With DFT-PBEsol, we obtain for Rb<sub>3</sub>Bi<sub>3</sub>Te<sub>2</sub>SSe<sub>3</sub> [No. 8] a Voigt–Reuss–Hill shear modulus of 17.49 GPa, an isotropic Young's modulus in the Voigt–Reuss–Hill (VRH) scheme of 44.29 GPa, a polycrystalline Poisson's ratio ν (Hill average) of 0.266, a longitudinal wave velocity of the polycrystalline aggregate of 3.044 km/s and a v<sub>t</sub> (polycrystal) of 1.719 km/s.

With DFT-PBEsol, we obtain for Rb4SnGe3Sb2Bi2 [Cm] a Voigt–Reuss–Hill shear modulus of 14.17 GPa, an isotropic Young's modulus in the Voigt–Reuss–Hill (VRH) scheme of 35.70 GPa, a frequency of the highest optical mode at Γ in the computed cell of 202.0 1/cm, an excess enthalpy over a mechanical mixture of P3m1 Rb<sub>2</sub>Sn<sub>2</sub>SbBi and P3m1 Rb<sub>2</sub>Ge<sub>2</sub>SbBi of 8.820 meV/atom, a polycrystalline Poisson's ratio ν (Hill average) of 0.259 and a longitudinal wave velocity of the polycrystalline aggregate of 2.886 km/s.

With PET-OMAD-S (machine-learned potential), we obtain for HfZrZn2Cu2Al2 [P-4m2] a Voigt–Reuss–Hill shear modulus of 30.70 GPa, an isotropic Young's modulus in the Voigt–Reuss–Hill (VRH) scheme of 84.67 GPa, a second-order elastic constant C<sub>11</sub> of 174.4 GPa, a second-order elastic constant C<sub>12</sub> of 68.05 GPa, a second-order elastic constant C<sub>13</sub> of 107.7 GPa and a second-order elastic constant C<sub>33</sub> of 135.4 GPa.

With DFT-PBEsol, we obtain for YAl<sub>2</sub>CNO [No. 166] a Voigt–Reuss–Hill shear modulus of 115.7 GPa, an isotropic Young's modulus in the Voigt–Reuss–Hill (VRH) scheme of 283.4 GPa, a second-order elastic constant C<sub>11</sub> of 332.3 GPa, a second-order elastic constant C<sub>12</sub> of 91.58 GPa and a second-order elastic constant C<sub>13</sub> of 108.2 GPa.

With DFT-PBEsol, we obtain for Ba<sub>4</sub>SrN<sub>2</sub>S<sub>2</sub> [No. 12] a Voigt–Reuss–Hill shear modulus of 15.92 GPa, an isotropic Young's modulus in the Voigt–Reuss–Hill (VRH) scheme of 42.06 GPa, a frequency of the highest optical mode at Γ in the computed cell of 347.2 1/cm, an excess enthalpy over a mechanical mixture of C2/m Sr<sub>5</sub>N<sub>2</sub>S<sub>2</sub> and C2/m Ba<sub>5</sub>N<sub>2</sub>S<sub>2</sub> of 7.852 meV/atom, a polycrystalline Poisson's ratio ν (Hill average) of 0.321 and a longitudinal wave velocity of the polycrystalline aggregate of 3.536 km/s.

Calculations on RbNaSn<sub>2</sub>Cl<sub>6</sub> [No. 146] with PET-MAD-S 1.6 (machine-learned potential) yield a Voigt–Reuss–Hill shear modulus of 3.14 GPa, an isotropic Young's modulus in the Voigt–Reuss–Hill (VRH) scheme of 8.25 GPa, a second-order elastic constant C<sub>11</sub> of 14.86 GPa, a second-order elastic constant C<sub>12</sub> of 8.32 GPa, a second-order elastic constant C<sub>13</sub> of 5.02 GPa and a second-order elastic constant C<sub>33</sub> of 7.10 GPa.

Calculations on PbPtS<sub>2</sub>Se<sub>2</sub> [No. 44] with PET-OMat-S (machine-learned potential) yield a Voigt–Reuss–Hill shear modulus of 15.69 GPa, an isotropic Young's modulus in the Voigt–Reuss–Hill (VRH) scheme of 39.84 GPa, a polycrystalline Poisson's ratio ν (Hill average) of 0.270, a longitudinal wave velocity of the polycrystalline aggregate of 2.763 km/s, a v<sub>t</sub> (polycrystal) of 1.551 km/s and an elastic Debye temperature θ<sub>D</sub> of 172.4 K.

Calculations on TaNbZn [P4/nmm] with PET-MAD-S 1.6 (machine-learned potential) (remark: doubtful: the cell is unstable against strain in DFT) yield a Voigt–Reuss–Hill shear modulus of 22.63 GPa, an isotropic Young's modulus in the Voigt–Reuss–Hill (VRH) scheme of 64.04 GPa, a second-order elastic constant C<sub>11</sub> of 146.1 GPa, a second-order elastic constant C<sub>12</sub> of 125.4 GPa, a second-order elastic constant C<sub>13</sub> of 97.98 GPa and a second-order elastic constant C<sub>33</sub> of 197.8 GPa.

Calculations on CuGe<sub>2</sub>As<sub>3</sub> [No. 9] with DFT-PBEsol yield a Voigt–Reuss–Hill shear modulus of 35.94 GPa, an isotropic Young's modulus in the Voigt–Reuss–Hill (VRH) scheme of 92.39 GPa, a polycrystalline Poisson's ratio ν (Hill average) of 0.285, a longitudinal wave velocity of the polycrystalline aggregate of 4.666 km/s, a v<sub>t</sub> (polycrystal) of 2.557 km/s and an elastic Debye temperature θ<sub>D</sub> of 303.7 K.

With SevenNet-0 (machine-learned potential), we obtain for Ga<sub>2</sub>Al<sub>3</sub>PBi<sub>4</sub> [No. 160] a Voigt–Reuss–Hill shear modulus of 13.41 GPa, an isotropic Young's modulus in the Voigt–Reuss–Hill (VRH) scheme of 36.29 GPa, a second-order elastic constant C<sub>11</sub> of 57.01 GPa, a second-order elastic constant C<sub>12</sub> of 30.98 GPa, a second-order elastic constant C<sub>13</sub> of 31.52 GPa and a second-order elastic constant C<sub>33</sub> of 69.40 GPa.

Calculations on Ga<sub>5</sub>PAsSb<sub>3</sub> [No. 160] with DFT-PBEsol yield a Voigt–Reuss–Hill shear modulus of 33.59 GPa, an isotropic Young's modulus in the Voigt–Reuss–Hill (VRH) scheme of 84.56 GPa, a second-order elastic constant C<sub>11</sub> of 105.9 GPa, a second-order elastic constant C<sub>12</sub> of 38.02 GPa, a second-order elastic constant C<sub>13</sub> of 29.22 GPa and a second-order elastic constant C<sub>33</sub> of 121.4 GPa.

With DFT-PBEsol, we obtain for SrBaAsCl [No. 160] a Voigt–Reuss–Hill shear modulus of 16.65 GPa, an isotropic Young's modulus in the Voigt–Reuss–Hill (VRH) scheme of 42.04 GPa, a second-order elastic constant C<sub>11</sub> of 57.99 GPa, a second-order elastic constant C<sub>12</sub> of 20.43 GPa and a second-order elastic constant C<sub>13</sub> of 19.78 GPa.

With MACE-MPA-0 (machine-learned potential), we obtain for BeCdSSe [P3m1] a Voigt–Reuss–Hill shear modulus of 22.85 GPa, an isotropic Young's modulus in the Voigt–Reuss–Hill (VRH) scheme of 60.57 GPa, a second-order elastic constant C<sub>11</sub> of 72.27 GPa, a second-order elastic constant C<sub>12</sub> of 38.64 GPa, a second-order elastic constant C<sub>13</sub> of 45.14 GPa and a second-order elastic constant C<sub>33</sub> of 147.1 GPa.

With DFT-PBEsol, we obtain for MgAu2Se4 [I41/a] a Voigt–Reuss–Hill shear modulus of 23.28 GPa, an isotropic Young's modulus in the Voigt–Reuss–Hill (VRH) scheme of 62.04 GPa, a second-order elastic constant C<sub>11</sub> of 88.09 GPa, a second-order elastic constant C<sub>12</sub> of 38.32 GPa and a second-order elastic constant C<sub>13</sub> of 47.91 GPa.

Calculations on HgZn<sub>7</sub>S<sub>8</sub> [No. 156] with Stillinger-Weber (force field) yield a Voigt–Reuss–Hill shear modulus of 21.65 GPa, an isotropic Young's modulus in the Voigt–Reuss–Hill (VRH) scheme of 59.30 GPa, a second-order elastic constant C<sub>11</sub> of 100.7 GPa, a second-order elastic constant C<sub>12</sub> of 58.07 GPa, a second-order elastic constant C<sub>13</sub> of 62.80 GPa and a second-order elastic constant C<sub>33</sub> of 118.6 GPa.

With PET-MAD-S 1.6 (machine-learned potential), we obtain for TiNb2AlC2 [P63/mmc] a Voigt–Reuss–Hill shear modulus of 136.2 GPa, an isotropic Young's modulus in the Voigt–Reuss–Hill (VRH) scheme of 328.6 GPa, a second-order elastic constant C<sub>11</sub> of 366.1 GPa, a second-order elastic constant C<sub>12</sub> of 98.79 GPa, a second-order elastic constant C<sub>13</sub> of 113.8 GPa and a second-order elastic constant C<sub>33</sub> of 297.1 GPa.

With PET-OMAD-S (machine-learned potential), we obtain for HfZrAg<sub>2</sub>Cu<sub>2</sub>Al<sub>2</sub> [No. 115] a Voigt–Reuss–Hill shear modulus of 27.45 GPa, an isotropic Young's modulus in the Voigt–Reuss–Hill (VRH) scheme of 76.72 GPa, a second-order elastic constant C<sub>11</sub> of 173.5 GPa, a second-order elastic constant C<sub>12</sub> of 84.63 GPa, a second-order elastic constant C<sub>13</sub> of 115.7 GPa and a second-order elastic constant C<sub>33</sub> of 142.7 GPa.

With DFT-PBEsol, we obtain for Mg<sub>2</sub>Sn<sub>3</sub>S<sub>3</sub>Se<sub>2</sub> [No. 166] a Voigt–Reuss–Hill shear modulus of 31.08 GPa, an isotropic Young's modulus in the Voigt–Reuss–Hill (VRH) scheme of 80.14 GPa, a second-order elastic constant C<sub>11</sub> of 99.85 GPa, a second-order elastic constant C<sub>12</sub> of 40.37 GPa, a second-order elastic constant C<sub>13</sub> of 48.61 GPa and a second-order elastic constant C<sub>33</sub> of 95.18 GPa.

With PET-MAD-S 1.6 (machine-learned potential), we obtain for BaYZn [No. 123] a Voigt–Reuss–Hill shear modulus of 18.36 GPa, an isotropic Young's modulus in the Voigt–Reuss–Hill (VRH) scheme of 45.64 GPa, a second-order elastic constant C<sub>11</sub> of 51.00 GPa, a second-order elastic constant C<sub>12</sub> of 17.22 GPa, a second-order elastic constant C<sub>13</sub> of 18.59 GPa and a second-order elastic constant C<sub>33</sub> of 56.30 GPa.

With PET-MAD-S 1.6 (machine-learned potential), we obtain for Zr2PdP3 [P-4m2] a Voigt–Reuss–Hill shear modulus of 30.40 GPa, an isotropic Young's modulus in the Voigt–Reuss–Hill (VRH) scheme of 84.35 GPa, a second-order elastic constant C<sub>11</sub> of 194.3 GPa, a second-order elastic constant C<sub>12</sub> of 91.03 GPa, a second-order elastic constant C<sub>13</sub> of 91.41 GPa and a second-order elastic constant C<sub>33</sub> of 188.6 GPa.

Calculations on ScZnIn<sub>2</sub> [No. 123] with PET-OMAD-S (machine-learned potential) yield a Voigt–Reuss–Hill shear modulus of 37.58 GPa, an isotropic Young's modulus in the Voigt–Reuss–Hill (VRH) scheme of 95.98 GPa, a second-order elastic constant C<sub>11</sub> of 117.0 GPa, a second-order elastic constant C<sub>12</sub> of 49.90 GPa, a second-order elastic constant C<sub>13</sub> of 50.28 GPa and a second-order elastic constant C<sub>33</sub> of 111.1 GPa.

With PET-OMAD-S (machine-learned potential), we obtain for AgZn2AlSe4 [I-42m] a Voigt–Reuss–Hill shear modulus of 23.70 GPa, an isotropic Young's modulus in the Voigt–Reuss–Hill (VRH) scheme of 62.99 GPa, a second-order elastic constant C<sub>11</sub> of 81.92 GPa, a second-order elastic constant C<sub>12</sub> of 51.49 GPa, a second-order elastic constant C<sub>13</sub> of 51.55 GPa and a second-order elastic constant C<sub>33</sub> of 80.23 GPa.

With PET-OMat-S (machine-learned potential), we obtain for rhombohedral AuMg$_2$N [R$\bar{3}$m] a Voigt–Reuss–Hill shear modulus of 37.91 GPa, an isotropic Young's modulus in the Voigt–Reuss–Hill (VRH) scheme of 98.50 GPa, a second-order elastic constant C<sub>11</sub> of 152.8 GPa, a second-order elastic constant C<sub>12</sub> of 38.91 GPa, a second-order elastic constant C<sub>13</sub> of 56.57 GPa and a second-order elastic constant C<sub>33</sub> of 126.3 GPa.

With MACE-MPA-0 (machine-learned potential), we obtain for Na<sub>2</sub>InScSeS<sub>3</sub> [No. 6] a Voigt–Reuss–Hill shear modulus of 24.90 GPa, an isotropic Young's modulus in the Voigt–Reuss–Hill (VRH) scheme of 63.05 GPa, a polycrystalline Poisson's ratio ν (Hill average) of 0.266, a longitudinal wave velocity of the polycrystalline aggregate of 4.656 km/s, a v<sub>t</sub> (polycrystal) of 2.629 km/s and an elastic Debye temperature θ<sub>D</sub> of 310.9 K.

With EAM (force field), we obtain for Pd<sub>3</sub>Al [No. 127] (remark: doubtful) a Voigt–Reuss–Hill shear modulus of 43.23 GPa, an isotropic Young's modulus in the Voigt–Reuss–Hill (VRH) scheme of 118.5 GPa, a second-order elastic constant C<sub>11</sub> of 188.5 GPa, a second-order elastic constant C<sub>12</sub> of 134.9 GPa, a second-order elastic constant C<sub>44</sub> of 59.62 GPa and a polycrystalline Poisson's ratio ν (Hill average) of 0.371.

With PET-OMAD-S (machine-learned potential), we obtain for SrTlAlTeSe<sub>3</sub> [No. 39] a Voigt–Reuss–Hill shear modulus of 13.95 GPa, an isotropic Young's modulus in the Voigt–Reuss–Hill (VRH) scheme of 35.75 GPa, a polycrystalline Poisson's ratio ν (Hill average) of 0.281, a longitudinal wave velocity of the polycrystalline aggregate of 2.912 km/s, a v<sub>t</sub> (polycrystal) of 1.607 km/s and an elastic Debye temperature θ<sub>D</sub> of 171.6 K.

With DFT-PBEsol, we obtain for Hf<sub>3</sub>BN [No. 160] a Voigt–Reuss–Hill shear modulus of 61.21 GPa, an isotropic Young's modulus in the Voigt–Reuss–Hill (VRH) scheme of 162.7 GPa, a second-order elastic constant C<sub>11</sub> of 312.2 GPa, a second-order elastic constant C<sub>12</sub> of 99.12 GPa, a second-order elastic constant C<sub>13</sub> of 76.36 GPa and a second-order elastic constant C<sub>33</sub> of 303.5 GPa.

With PET-OMat-S (machine-learned potential), we obtain for HfV<sub>3</sub>Al<sub>2</sub>C<sub>2</sub> [No. 156] a Voigt–Reuss–Hill shear modulus of 104.3 GPa, an isotropic Young's modulus in the Voigt–Reuss–Hill (VRH) scheme of 252.4 GPa, a second-order elastic constant C<sub>11</sub> of 268.3 GPa, a second-order elastic constant C<sub>12</sub> of 59.05 GPa, a second-order elastic constant C<sub>13</sub> of 96.89 GPa and a second-order elastic constant C<sub>33</sub> of 267.4 GPa.

With Stillinger-Weber (force field), we obtain for Hg<sub>3</sub>CdSeTe<sub>3</sub> [No. 25] a Voigt–Reuss–Hill shear modulus of 16.40 GPa, an isotropic Young's modulus in the Voigt–Reuss–Hill (VRH) scheme of 43.79 GPa, a polycrystalline Poisson's ratio ν (Hill average) of 0.335, a longitudinal wave velocity of the polycrystalline aggregate of 2.957 km/s, a v<sub>t</sub> (polycrystal) of 1.473 km/s and an elastic Debye temperature θ<sub>D</sub> of 154.5 K.

Calculations on MgZr<sub>2</sub>O<sub>5</sub> [No. 63] with DFT-PBEsol yield a Voigt–Reuss–Hill shear modulus of 59.96 GPa, an isotropic Young's modulus in the Voigt–Reuss–Hill (VRH) scheme of 158.8 GPa, a frequency of the highest optical mode at Γ in the computed cell of 715.4 1/cm, a polycrystalline Poisson's ratio ν (Hill average) of 0.324, a longitudinal wave velocity of the polycrystalline aggregate of 7.198 km/s and a v<sub>t</sub> (polycrystal) of 3.670 km/s.

Calculations on NbTa<sub>2</sub>C<sub>2</sub> [No. 166] with MACE-MPA-0 (machine-learned potential) yield a Voigt–Reuss–Hill shear modulus of 162.2 GPa, an isotropic Young's modulus in the Voigt–Reuss–Hill (VRH) scheme of 413.8 GPa, a second-order elastic constant C<sub>11</sub> of 535.5 GPa, a second-order elastic constant C<sub>12</sub> of 161.1 GPa, a second-order elastic constant C<sub>13</sub> of 202.7 GPa and a second-order elastic constant C<sub>33</sub> of 568.8 GPa.

With DFT-r2SCAN, we obtain for YCuOTe [No. 129] a Voigt–Reuss–Hill shear modulus of 36.45 GPa, an isotropic Young's modulus in the Voigt–Reuss–Hill (VRH) scheme of 95.29 GPa, a second-order elastic constant C<sub>11</sub> of 173.8 GPa, a second-order elastic constant C<sub>12</sub> of 43.05 GPa and a second-order elastic constant C<sub>13</sub> of 52.37 GPa.